Relaxed structures from a DFT study of an In vacancy near the interface of Al2O3 on In0.5Ga0.5As(110)

They can include metastable forms and reference structures, such as a clean host or a free molecule. Learned potentials proposed many of the starting structures, and made any amorphous part.

A periodic cell (Al60As54Ga30H4In23O90, charge +1), relaxed in r2SCAN:
261
Lattice="11.849 0 0 0 12.4576 0 0.4713 -0.3127 30.4117" pbc="T T T"
As 1.55 8.055 0.16
As 7.473 8.217 0.173
As 1.551 12.189 0.349
As 8.019 4.282 0.505
Ga 2.851 5.944 0.542
Ga 9.171 2.03 0.636
As 1.283 3.903 0.593
Ga 8.915 10.111 0.693
Ga 9.346 6.734 0.835
Ga 2.665 10.075 0.894
As 7.834 12.383 0.863
Ga 2.577 1.837 0.999
In 11.675 7.767 2.158
H 8.628 12.367 2.152
In 6.122 4.058 2.388
In 6.037 8.047 2.358
As 4.38 6.005 2.505
As 4.44 1.978 2.577
As 4.4 10.09 2.607
As 10.385 10.072 2.649
In 0.152 12.145 2.553
In 5.835 12.258 2.645
As 10.578 1.946 2.699
As 0.06 4.066 2.707
As 1.491 7.942 4.396
As 1.647 3.843 4.583
As 7.567 3.891 4.613
Ga 3.017 5.994 4.564
As 7.554 8.079 4.558
Ga 2.95 10.015 4.622
Ga 3.07 1.791 4.663
Ga 9.003 1.853 4.695
Ga 8.958 10.156 4.656
As 1.701 12.167 4.658
As 7.562 12.241 4.656
Ga 8.663 5.996 5.099
In 11.93 8.084 6.604
In 5.962 3.892 6.743
In 11.9 3.873 6.701
As 4.344 5.956 6.663
In 5.958 8.033 6.701
As 4.351 10.099 6.687
As 10.309 10.142 6.707
In 11.929 12.204 6.723
As 4.374 1.815 6.761
As 10.31 1.808 6.773
As 10.345 5.989 6.812
In 5.972 12.189 6.752
As 1.635 8.066 8.718
Ga 2.992 1.841 8.834
Ga 8.932 1.826 8.85
As 1.633 3.918 8.788
As 7.575 3.907 8.815
Ga 3.003 5.994 8.752
As 7.581 8.061 8.771
Ga 3.018 10.13 8.789
Ga 8.946 10.147 8.779
As 1.652 12.211 8.811
As 7.563 12.209 8.831
Ga 8.934 5.987 8.882
As 4.398 5.995 10.785
In 11.908 8.093 10.827
As 4.405 10.148 10.834
As 10.288 10.16 10.837
As 10.287 1.841 10.928
As 4.361 1.853 10.895
In 5.972 3.909 10.905
In 11.904 3.906 10.909
As 10.316 5.998 10.918
In 5.988 8.069 10.867
In 11.909 12.23 10.905
In 5.962 12.25 10.92
Ga 3.063 6.019 12.851
As 1.7 8.096 12.867
Ga 3.1 10.162 12.935
Ga 8.842 10.215 12.853
As 1.718 12.221 12.949
Ga 3.055 1.864 13.017
Ga 8.914 1.857 13.025
As 1.706 3.947 12.953
As 7.523 3.929 13.017
Ga 8.889 5.989 12.956
As 7.553 8.082 12.96
As 7.491 12.279 13.033
In 11.784 8.118 14.802
As 10.235 10.182 14.824
In 11.856 12.213 14.921
As 10.435 1.903 15.008
As 4.332 6.046 14.962
As 10.307 5.983 14.96
As 4.461 10.21 15.024
As 4.417 1.886 15.138
In 11.994 3.977 15.058
In 5.976 8.085 15.08
In 5.966 3.977 15.169
In 6.147 -0.146 15.353
Ga 2.547 6.339 16.654
Ga 2.733 9.934 16.758
Ga 8.936 10.232 16.912
Ga 2.806 1.962 17.014
As 7.906 3.767 17.007
Ga 8.975 5.978 17.04
As 1.661 12.222 16.973
As 1.052 8.187 17.072
As 7.575 8.038 17.186
As 1.481 4.163 17.317
As 7.796 -0.086 17.42
Ga 9.598 1.709 17.352
O 3.556 6.702 18.236
H 3.488 9.513 18.186
H 7.158 3.849 18.323
O 10.376 10.039 18.268
O 10.774 2.861 18.457
O 9.967 5.581 18.832
O 3.423 1.51 18.898
O 10.495 0.537 18.991
O 4.998 4.167 19.104
Al 11.33 4.472 19.077
Al 11.039 11.398 19.172
Al 2.142 0.192 19.312
Al 3.837 5.423 19.389
Al 3.879 8.051 19.356
Al 7.085 8.534 19.618
O 5.279 9.156 19.573
Al 9.785 9.184 19.727
O 8.1 9.96 19.682
O 8.813 7.744 19.847
O 0.828 11.247 19.775
Al 11.18 1.88 19.956
Al 4.043 2.789 19.962
O 6.321 11.67 20.088
O 2.817 4.202 20.213
Al 9.02 6.112 20.236
O 3.272 11.33 20.207
O 1.13 1.43 20.261
O 2.312 8.435 20.296
O 5.958 2.401 20.407
Al 6.263 4.122 20.358
O 0.72 5.78 20.402
O 4.576 6.697 20.4
Al 4.936 10.693 20.38
O 7.369 5.485 20.499
Al 1.949 10.166 20.535
O 10.959 3.675 20.731
O 11.318 8.626 20.676
O 10.119 10.837 20.746
Al 6.358 0.783 20.769
Al 8.149 11.298 20.752
Al 0.826 7.475 20.868
O 8.092 0.634 21.104
O 6.771 8.043 21.393
Al 1.695 4.718 21.477
Al 5.931 6.456 21.542
O 10.696 1.265 21.673
O 3.586 2.235 21.655
Al 1.896 1.879 21.778
O 5.437 4.638 21.86
O 9.854 6.032 21.852
Al 11.233 10.052 21.963
O 5.29 0.509 22.092
O 5.037 10.275 22.139
Al 9.047 1.509 22.243
Al 10.238 4.304 22.226
O 1.249 10.054 22.154
O 7.808 10.591 22.393
O 1.177 3.295 22.5
O 8.779 3.244 22.618
Al 6.526 9.337 22.554
O 2.654 5.539 22.712
O 0.609 7.177 22.696
Al 11.516 0.519 23.045
O 1.466 0.603 22.961
Al 4.863 2.074 22.989
Al 10.665 7.261 22.975
O 5.209 6.721 23.123
O 10.471 8.99 23.181
Al 4.361 5.143 23.317
O 11.081 11.345 23.287
Al 4.817 11.706 23.258
O 8.972 0.543 23.729
O 11.175 4.502 23.692
Al 2.017 9.769 23.716
O 2.933 8.285 23.839
O 6.489 2.072 23.906
Al 2 6.728 23.901
Al 8 11.484 23.945
O 4.321 3.524 24.024
Al 7.636 3.408 24.129
O 3.265 10.999 24.139
O 4.135 0.853 24.171
O 6.214 8.823 24.187
O 6.305 11.793 24.224
O 11.225 1.667 24.346
Al 0.499 3.109 24.263
Al 4.581 7.755 24.393
Al 2.394 0.693 24.486
O 10.159 6.82 24.604
Al 10.763 10.151 24.596
O 6.95 4.852 24.688
O 3.669 6.127 24.905
O 0.749 9.815 24.911
O 2.098 2.365 24.963
O 8.911 10.386 24.963
Al 9.563 1.388 25.236
Al 11.27 5.457 25.235
Al 6.052 0.783 25.304
O 8.876 3.03 25.357
O 0.956 6.5 25.387
Al 3.753 2.902 25.565
O 12.106 3.95 25.822
Al 6.609 8.621 25.911
O 7.761 0.603 26.001
Al 3.389 11.135 25.962
O 2.155 -0.056 26.058
O 7.578 7.121 26.092
Al 9.329 7.15 26.15
O 4.868 8.306 26.111
Al 6.903 5.422 26.321
O 5.043 1.913 26.373
O 10.826 10.456 26.375
O 4.974 11.603 26.351
Al 3.847 5.727 26.642
O 3.054 4.102 26.725
O 10.274 5.778 26.757
O 2.575 9.84 26.827
Al 0.711 10.077 26.758
Al 9.032 10.228 26.789
O 10.178 1.538 26.875
O 7.183 9.94 26.939
O 5.432 5.587 27.122
Al 1.239 6.921 27.14
Al 9.056 3.158 27.157
Al 1.369 3.779 27.161
O 9.511 8.498 27.269
O 2.955 7.082 27.416
O 7.804 4.416 27.507
Al 3.789 8.681 27.498
O 12.222 8.404 27.557
Al 5.803 10.848 27.723
Al 1.832 0.47 27.795
Al 7.958 0.456 27.762
O 1.017 2.124 27.825
O 0.831 5.345 27.949
O 0.56 11.615 27.947
O 9.129 11.591 27.998
Al 5.007 1.362 28.144
O 6.322 -0.002 28.343
Al 11.155 1.985 28.253
O 8.152 2.096 28.318
O 10.465 3.628 28.312
Al 10.932 5.324 28.343
O 3.414 0.752 28.39
O 4.787 9.673 28.492
Al 10.74 8.383 28.587
Al 10.788 11.602 28.789
Al 7.088 3.436 28.911
O 5.556 2.712 29.062
O 10.628 6.746 29.312
O 10.77 0.835 29.519
O 10.632 9.925 29.488
H 4.169 5.336 29.672

A periodic cell (Al60As54Ga30H4In23O90, charge +3), relaxed in r2SCAN:
261
Lattice="11.849 0 0 0 12.4576 0 0.4713 -0.3127 30.4117" pbc="T T T"
As 1.616 8.17 0.191
As 7.463 8.221 0.199
As 1.534 12.092 0.322
As 7.903 4.151 0.382
Ga 9.178 1.942 0.565
Ga 9.025 6.415 0.637
Ga 3.021 6.288 0.69
Ga 8.999 10.056 0.673
Ga 2.843 10.105 0.907
As 7.87 12.322 0.883
Ga 3.112 1.141 1.069
H 8.686 12.337 2.16
As 0.202 4.05 2.41
In 6.229 4.175 2.42
In 0.303 8.134 2.516
In 6.176 8.207 2.485
As 10.517 6.031 2.645
As 4.506 6.152 2.584
As 10.448 10.156 2.642
In 0.181 12.277 2.616
As 4.501 2.112 2.668
As 10.552 2.068 2.655
As 4.487 10.216 2.665
In 5.952 12.359 2.75
As 1.541 4.065 4.546
As 7.617 4.019 4.636
Ga 3.078 6.108 4.644
As 7.665 8.141 4.623
Ga 2.97 1.975 4.716
Ga 9.009 1.98 4.718
Ga 9.027 6.064 4.715
As 1.749 8.18 4.664
Ga 9.013 10.217 4.694
As 1.727 12.302 4.699
As 7.65 12.336 4.729
Ga 3.114 10.239 4.757
As 4.379 1.972 6.739
As 4.402 6.058 6.707
In 6.032 8.131 6.72
In 11.943 8.17 6.731
As 10.349 10.246 6.736
As 10.338 1.924 6.772
In 6.026 4.011 6.763
In 11.886 4.02 6.763
As 10.335 6.105 6.772
As 4.469 10.238 6.778
In 11.943 12.317 6.784
In 6.01 12.356 6.816
As 1.661 4.012 8.796
As 7.613 4.003 8.831
Ga 3.026 6.085 8.794
As 1.679 8.165 8.789
As 7.606 8.156 8.801
Ga 3.05 10.234 8.842
Ga 8.957 10.244 8.807
As 1.684 12.309 8.835
Ga 3.014 1.941 8.852
Ga 8.969 1.93 8.877
Ga 8.962 6.089 8.861
As 7.6 12.327 8.87
As 4.424 6.067 10.805
As 4.38 1.931 10.897
As 10.315 1.921 10.939
In 5.995 3.982 10.921
In 11.918 3.991 10.927
As 10.329 6.075 10.904
In 6.002 8.145 10.894
In 11.917 8.169 10.882
As 4.43 10.227 10.868
As 10.303 10.241 10.851
In 11.924 12.306 10.932
In 5.977 12.331 10.956
Ga 3.069 6.075 12.868
As 1.714 8.155 12.901
Ga 8.846 10.271 12.868
Ga 3.06 1.92 13.025
Ga 8.92 1.914 13.034
As 1.719 4.004 12.957
As 7.534 3.985 13.026
Ga 8.899 6.043 12.953
As 7.568 8.135 12.971
Ga 3.108 10.221 12.964
As 1.729 12.277 12.961
As 7.505 -0.121 13.055
In 11.779 8.157 14.823
As 10.232 10.218 14.835
In 11.85 12.245 14.926
As 10.436 1.937 15
As 10.314 6.017 14.953
As 4.332 6.082 14.969
As 4.468 10.242 15.04
As 4.418 1.921 15.135
In 11.993 4.009 15.057
In 5.977 8.117 15.082
In 5.961 4.014 15.175
In 6.141 -0.111 15.37
Ga 2.534 6.353 16.654
Ga 2.734 9.946 16.769
Ga 8.921 10.238 16.921
Ga 2.796 1.961 17.003
As 7.901 3.782 16.997
Ga 8.97 5.99 17.026
As 1.657 12.226 16.958
As 1.049 8.204 17.088
As 7.569 8.047 17.18
Ga 9.582 1.714 17.335
As 1.478 4.167 17.313
As 7.789 -0.07 17.431
O 3.546 6.696 18.234
H 3.481 9.525 18.197
H 7.159 3.875 18.316
O 10.358 10.021 18.274
O 10.762 2.845 18.436
O 9.959 5.569 18.821
O 3.413 1.491 18.878
O 10.482 0.518 18.981
O 4.983 4.15 19.086
Al 11.318 4.454 19.051
Al 11.019 11.381 19.177
Al 2.128 0.174 19.295
Al 3.82 5.405 19.374
Al 3.861 8.031 19.366
Al 7.067 8.515 19.615
O 5.261 9.132 19.581
Al 9.765 9.16 19.725
O 8.085 9.938 19.685
O 8.789 7.722 19.84
O 0.812 11.23 19.761
Al 11.172 1.861 19.932
Al 4.029 2.77 19.937
O 6.302 11.638 20.082
O 1.117 1.413 20.239
O 2.806 4.181 20.202
Al 9.004 6.091 20.222
O 3.252 11.318 20.214
Al 6.25 4.101 20.337
O 2.295 8.422 20.303
O 5.94 2.381 20.396
O 0.711 5.766 20.404
O 4.556 6.669 20.402
Al 4.912 10.671 20.379
O 7.353 5.465 20.493
Al 1.927 10.154 20.531
Al 6.343 0.76 20.738
O 10.962 3.651 20.709
O 11.282 8.592 20.696
O 10.101 10.819 20.756
Al 8.128 11.273 20.754
Al 0.81 7.459 20.866
O 8.075 0.61 21.083
O 6.755 8.019 21.394
Al 1.683 4.694 21.462
Al 5.92 6.43 21.532
O 3.571 2.202 21.625
O 10.685 1.24 21.656
Al 1.882 1.851 21.753
O 9.84 6.006 21.84
O 5.428 4.606 21.852
Al 11.198 10.023 21.972
O 5.296 0.487 22.084
O 1.212 10.033 22.15
O 5.013 10.255 22.144
Al 9.034 1.484 22.213
Al 10.234 4.28 22.195
O 7.781 10.566 22.402
O 1.176 3.265 22.492
Al 6.499 9.311 22.549
O 8.774 3.222 22.595
O 2.636 5.513 22.707
O 0.59 7.162 22.703
O 1.45 0.572 22.934
Al 4.845 2.059 22.94
Al 11.505 0.484 23.017
Al 10.642 7.24 22.956
O 5.192 6.692 23.114
O 10.441 8.965 23.202
Al 4.345 5.112 23.292
O 11.063 11.318 23.31
Al 4.801 11.691 23.25
O 8.943 0.517 23.703
O 11.165 4.463 23.67
Al 1.977 9.735 23.703
O 6.483 2.074 23.87
Al 1.978 6.699 23.886
O 2.908 8.261 23.853
Al 7.976 11.457 23.948
O 4.297 3.491 23.998
O 4.119 0.841 24.145
Al 7.638 3.405 24.088
O 3.208 10.992 24.122
Al 0.486 3.067 24.232
O 6.18 8.799 24.189
O 6.277 11.778 24.242
O 11.21 1.631 24.321
Al 4.558 7.721 24.381
Al 2.382 0.626 24.454
O 10.141 6.774 24.589
Al 10.741 10.123 24.612
O 6.915 4.818 24.682
O 3.661 6.093 24.902
O 0.722 9.77 24.927
O 2.069 2.301 24.968
O 8.894 10.371 24.986
Al 6.09 0.831 25.221
Al 9.561 1.364 25.187
Al 11.251 5.41 25.204
O 8.866 3.001 25.33
O 0.944 6.441 25.384
Al 3.732 2.835 25.518
O 12.077 3.898 25.804
Al 6.58 8.569 25.901
Al 3.329 11.052 25.946
O 2.124 -0.108 26.039
O 7.746 0.583 25.972
O 7.549 7.069 26.084
Al 9.3 7.088 26.124
O 4.848 8.233 26.122
O 5.027 1.843 26.339
Al 6.864 5.379 26.312
O 10.804 10.376 26.427
O 4.903 11.441 26.383
Al 3.845 5.672 26.62
O 3.054 4.044 26.695
O 10.256 5.725 26.741
O 10.16 1.48 26.838
O 2.536 9.754 26.84
Al 0.69 9.981 26.77
Al 8.993 10.15 26.797
O 7.157 9.86 26.962
Al 9.024 3.091 27.128
Al 1.369 3.714 27.106
Al 1.232 6.836 27.127
O 5.413 5.519 27.172
O 9.478 8.413 27.279
O 7.771 4.348 27.476
O 2.943 7.001 27.452
Al 3.772 8.613 27.5
O 12.2 8.298 27.595
Al 1.815 0.423 27.746
Al 7.906 0.383 27.722
Al 5.756 10.748 27.738
O 1.011 2.088 27.844
O 0.821 5.259 27.954
O 9.083 11.53 27.99
O 0.562 11.561 27.956
Al 4.968 1.257 28.083
Al 11.137 1.921 28.198
O 6.285 -0.087 28.328
O 8.108 2.024 28.279
O 10.434 3.556 28.314
Al 10.917 5.244 28.3
O 3.384 0.654 28.391
Al 10.698 8.282 28.589
O 4.757 9.569 28.555
Al 10.757 11.531 28.706
Al 6.997 3.346 28.81
O 5.481 2.612 29.02
O 10.588 6.621 29.351
O 10.765 0.771 29.477
O 10.634 9.858 29.46
H 3.398 4.731 30.173

A periodic cell (Al60As54Ga30H4In23O90, charge +2, net moment 1 μB), relaxed in r2SCAN:
261
Lattice="11.849 0 0 0 12.4576 0 0.4713 -0.3127 30.4117" pbc="T T T"
As 7.341 8.299 0.133
As 1.59 8.27 0.224
As 7.841 4.201 0.427
As 1.556 12.259 0.386
Ga 9.173 2.031 0.643
Ga 2.939 6.355 0.716
Ga 8.92 6.554 0.747
Ga 8.93 10.065 0.699
As 7.879 12.368 0.899
Ga 2.738 10.251 0.978
Ga 2.397 1.637 1.662
H 8.713 12.359 2.164
As 0.795 3.464 2.299
In 6.134 4.069 2.455
As 10.443 5.872 2.502
In 0.148 7.967 2.491
In 6.116 8.2 2.458
As 4.482 6.117 2.569
In 0.076 12.114 2.575
As 4.512 1.994 2.748
As 10.658 1.984 2.66
As 10.377 10.043 2.673
As 4.439 10.196 2.691
In 5.933 12.307 2.731
Ga 9.047 6.137 4.519
As 1.717 3.873 4.56
As 7.649 4.043 4.609
Ga 3.071 6.042 4.617
As 1.713 8.104 4.604
As 7.591 8.145 4.624
Ga 9.035 2 4.703
Ga 8.967 10.191 4.702
As 1.726 12.27 4.662
As 7.671 12.331 4.704
Ga 3.166 1.872 4.834
Ga 3.063 10.186 4.754
In 11.888 3.98 6.648
In 6.068 3.957 6.715
As 4.406 5.985 6.697
As 10.315 6.057 6.668
In 5.995 8.079 6.7
In 11.949 8.096 6.676
As 10.362 10.185 6.727
In 0.11 12.261 6.728
As 10.355 1.874 6.778
As 4.452 10.191 6.781
In 6.077 12.257 6.8
As 4.484 1.871 6.872
As 1.649 3.952 8.743
As 7.634 3.948 8.819
Ga 3.03 6.016 8.761
Ga 8.993 6.027 8.783
As 1.687 8.104 8.755
As 7.618 8.09 8.769
Ga 3.049 10.184 8.82
Ga 8.99 10.168 8.785
As 1.68 12.258 8.822
Ga 3.022 1.886 8.866
Ga 8.984 1.875 8.862
As 7.644 12.248 8.878
As 4.427 5.996 10.794
In 6.017 8.072 10.848
In 11.939 8.088 10.835
As 10.329 10.165 10.848
As 4.389 1.874 10.924
In 6.013 3.922 10.888
In 11.93 3.935 10.873
As 10.333 6.012 10.874
As 4.438 10.157 10.86
In 11.932 12.243 10.9
In 5.981 12.266 10.91
As 10.325 1.861 10.96
Ga 8.864 10.196 12.834
As 1.705 3.936 12.949
Ga 3.095 5.992 12.856
Ga 8.923 5.985 12.925
As 1.728 8.066 12.874
As 7.577 8.072 12.949
Ga 3.102 10.138 12.927
As 1.743 12.214 12.947
Ga 3.064 1.868 13.015
Ga 8.918 1.858 13.031
As 7.548 3.929 13.023
As 7.513 12.267 13.036
In 11.82 8.063 14.8
As 10.278 10.14 14.792
In 11.889 12.178 14.913
As 10.44 1.851 15.048
As 10.315 5.947 14.959
As 4.368 6.014 14.97
As 4.42 10.119 15.036
In 12.011 3.956 15.07
In 6.013 8.044 15.061
As 4.401 1.889 15.153
In 6.001 3.938 15.169
In 5.998 12.24 15.236
Ga 2.58 6.333 16.645
Ga 2.699 9.92 16.786
Ga 8.99 10.055 16.861
Ga 2.795 1.972 17.029
As 1.65 12.22 16.987
As 7.933 3.705 17.065
Ga 9.024 5.922 17.062
As 1.045 8.151 17.09
As 7.913 12.276 17.088
As 7.584 7.959 17.196
As 1.507 4.176 17.318
Ga 9.713 1.794 17.424
O 3.576 6.712 18.231
H 3.468 9.518 18.205
O 10.384 10.051 18.257
H 7.2 3.796 18.387
O 10.883 2.914 18.492
O 3.418 1.516 18.901
O 9.985 5.595 18.858
O 10.456 0.588 18.971
O 5 4.174 19.104
Al 11.031 11.436 19.144
Al 11.391 4.541 19.151
Al 2.141 0.199 19.32
Al 3.842 5.433 19.387
Al 3.878 8.061 19.356
O 5.287 9.169 19.545
Al 7.086 8.549 19.615
O 8.094 9.992 19.639
Al 9.791 9.202 19.719
O 0.805 11.268 19.786
O 8.814 7.77 19.862
Al 11.193 1.915 19.988
Al 4.038 2.799 19.962
O 6.312 11.722 19.977
O 2.814 4.217 20.213
Al 9.01 6.132 20.244
O 3.258 11.332 20.187
O 1.124 1.439 20.266
O 2.3 8.434 20.29
Al 4.94 10.721 20.333
O 5.952 2.406 20.409
Al 6.263 4.127 20.362
O 0.695 5.763 20.386
O 4.567 6.71 20.404
O 7.362 5.499 20.491
Al 1.933 10.168 20.528
O 11.319 8.639 20.657
O 10.11 10.855 20.729
Al 6.341 0.786 20.768
O 10.942 3.684 20.767
Al 8.163 11.297 20.755
Al 0.813 7.475 20.858
O 8.08 0.633 21.081
O 6.763 8.052 21.383
Al 1.694 4.715 21.486
Al 5.922 6.464 21.541
O 3.573 2.237 21.646
O 10.675 1.257 21.663
Al 1.886 1.88 21.786
O 5.437 4.643 21.859
O 9.831 6.037 21.862
Al 11.227 10.055 21.954
O 5.259 0.485 22.065
O 1.238 10.049 22.149
O 5.033 10.283 22.089
Al 9.024 1.511 22.232
Al 10.197 4.308 22.246
O 7.793 10.594 22.378
O 1.169 3.297 22.507
Al 6.505 9.344 22.543
O 8.741 3.242 22.616
O 2.652 5.539 22.709
O 0.591 7.156 22.683
Al 11.49 0.513 23.041
O 1.438 0.6 22.952
Al 4.836 2.052 22.982
Al 10.65 7.256 22.981
O 5.201 6.72 23.121
O 10.453 8.985 23.158
Al 4.779 11.685 23.238
Al 4.365 5.134 23.321
O 11.068 11.336 23.285
O 8.953 0.532 23.706
O 11.149 4.498 23.7
Al 1.992 9.749 23.716
O 2.91 8.265 23.831
O 6.457 2.044 23.888
Al 1.984 6.712 23.902
Al 7.976 11.479 23.949
O 4.29 3.506 24.011
O 4.092 0.824 24.14
Al 7.581 3.393 24.127
O 3.249 10.963 24.132
O 6.18 8.832 24.175
O 6.274 11.772 24.191
O 11.193 1.667 24.334
Al 0.472 3.103 24.264
Al 4.559 7.752 24.382
Al 2.356 0.685 24.478
O 10.146 6.822 24.611
Al 10.741 10.132 24.588
O 6.864 4.824 24.693
O 3.66 6.114 24.903
O 0.718 9.77 24.907
O 2.069 2.353 24.971
O 8.891 10.368 24.951
Al 9.525 1.379 25.217
Al 11.246 5.448 25.242
Al 6.009 0.737 25.295
O 8.83 3.016 25.344
O 0.942 6.476 25.394
Al 3.727 2.893 25.558
O 12.075 3.935 25.828
Al 6.582 8.611 25.897
O 2.077 -0.095 26.021
O 7.737 0.554 25.967
Al 3.353 11.127 25.96
O 7.547 7.105 26.071
O 4.843 8.281 26.103
Al 9.297 7.136 26.152
O 5.004 1.88 26.342
Al 6.854 5.416 26.322
O 4.955 11.58 26.314
O 10.802 10.424 26.37
Al 3.827 5.719 26.636
O 3.029 4.096 26.718
O 10.244 5.762 26.759
O 2.543 9.818 26.819
Al 0.679 10.038 26.761
Al 9.01 10.206 26.784
O 10.147 1.528 26.851
O 7.16 9.926 26.923
Al 9.014 3.146 27.145
Al 1.345 3.764 27.156
O 5.4 5.588 27.166
Al 1.211 6.89 27.152
O 9.476 8.475 27.28
O 2.928 7.059 27.437
O 7.764 4.402 27.486
Al 3.762 8.666 27.488
O 12.187 8.363 27.585
Al 7.922 0.423 27.734
Al 5.773 10.829 27.702
Al 1.78 0.437 27.768
O 0.993 2.122 27.858
O 0.793 5.315 27.974
O 0.528 11.583 27.963
O 9.104 11.571 27.99
Al 4.945 1.309 28.116
Al 11.115 1.963 28.226
O 6.288 -0.026 28.32
O 3.382 0.625 28.297
O 8.09 2.071 28.264
O 10.426 3.606 28.321
Al 10.884 5.307 28.351
O 4.764 9.656 28.472
Al 10.692 8.339 28.612
Al 6.991 3.39 28.843
Al 10.753 11.579 28.798
O 5.45 2.7 28.98
O 10.553 6.703 29.351
O 10.748 0.824 29.501
O 10.611 9.896 29.491
H 3.285 4.806 30.184
